Simulation summary

GGA-PBEsol run on EuOH (space group R-3m) finished: wavenumber of the lowest-lying optical phonon at the Brillouin zone centre (negative if imaginary) = 99.73 cm-1
HISS run on AlNbO4 (space group Pnc2) finished: calculated lowest direct bandgap = 5.909 eV